Crystal & Space group & System & Functional & Remark & Result \\
\hline
Si2NCl7 & P1 & - & r2SCAN+D4 & - & calculated density 1.82 g/cm³; decomposition energy ΔE$_d$ (compound minus competing phases) 217 meV per atom \\
Ba$_2$CrPaO$_6$ & P4/mbm & compare: structure & RPBE against the same structure & - & E − E$_{ref}$ (RPBE, ref: lower-energy structure in the trial report) 35 meV per atom \\
Cs2HgPb & Cmcm & - & HSE06 hybrid DFT & - & theoretical minimum direct band gap 0.63 eV; calculated density 5.69 g/cm³ \\
NaCrH4 & P21 & transition: Néel & r2SCAN linear response, Monte Carlo & - & AFM transition temperature T_N from linear-response J$_{ij}$ 250 K \\
CdHfTeO$_6$ & R3 & - & r2SCAN+D3 & - & calculated density 7.45 g/cm³; decomposition energy ΔE$_d$ (compound minus competing phases) 35 meV per atom \\
GdPd$_6$Pt & Fm-3m & - & DFT (PBE) & - & net magnetization 0.88 μB/atom \\
Y$_4$Pt$_3$Hg & Pm & - & r2SCAN meta-GGA & - & calculated density 10.30 g/cm³; decomposition energy ΔE$_d$ (compound minus competing phases) 15 meV per atom; cohesive energy per atom 5.39 eV/atom; DOS at E$_F$ 0.58 per eV per atom \\
LuSc$_3$O$_6$ & C2/c & - & DFT (PBE) & - & decomposition energy ΔE$_d$ (compound minus competing phases) 81 meV per atom \\
ThIr$_2$P$_2$ & P4/nmm & - & r2SCAN meta-GGA & the magnetic order is undecided & net magnetization 0.00 μB/atom \\
CsNaLa$_2$O$_4$ & P-1 & - & HSE06 hybrid DFT & - & theoretical minimum direct band gap 4.76 eV \\
AgGd$_3$O$_6$ & P-1 & - & r2SCAN+rVV10 & - & largest site-resolved magnetic moment 6.85 μ_B; volume magnetization μ$_{0M}$ 0.00 T; energy of the lowest non-ferromagnetic order relative to the ferromagnetic state -4 meV per magnetic atom \\
Li7B2N4(N3) & Cm & - & r2SCAN meta-GGA & - & net magnetization 0.00 μB/atom \\
KRu$_4$O$_8$ & I4/m & - & r2SCAN meta-GGA & - & net magnetization 0.00 μB/atom \\
Hg$_3$TeI$_2$ & P1 & - & HSE06 hybrid DFT & - & theoretical band gap 1.59 eV \\
NaMnHO & I212121 & - & r2SCAN meta-GGA & - & theoretical band gap 2.06 eV \\
La$_2$CuBr & R-3m & non-spin-polarized & r2SCAN meta-GGA & - & heat of formation -0.82 eV/atom \\
Na2Ni3O6 & C2/m & - & r2SCAN meta-GGA & - & mean atomic volume 10.4 A^3/atom \\
FeRh$_2$As & I4/mmm & - & r2SCAN meta-GGA & - & mean atomic volume 13.8 A^3/atom \\
Ra2GdBiO6 & Fm-3m & U: 5, valence: 3 & r2SCAN+U, with Gd³⁺ and U = 5 eV & - & top of the occupied 4f states (r2SCAN+U) -4.4 eV; position of the lowest unoccupied 4f level (r2SCAN+U) 7.3 eV \\
Cs$_2$GdInSe$_4$ & I-42m & - & r2SCAN+rVV10 & - & theoretical minimum direct band gap 2.50 eV \\
NaCuMn$_3$Se$_4$ & Cm & - & r2SCAN meta-GGA & - & mean atomic volume 24.2 A^3/atom \\
magnesium metastannate (MgSnO$_3$) & P-31c & - & r2SCAN meta-GGA & - & net magnetization 0.00 μB/atom \\
TaFeB$_4$ & Cmmm & - & r2SCAN meta-GGA & - & mean atomic volume 8.2 A^3/atom \\
LiGaSi$_2$N$_4$ & Pc & - & HSE06 hybrid DFT & - & heat of formation -1.06 eV/atom \\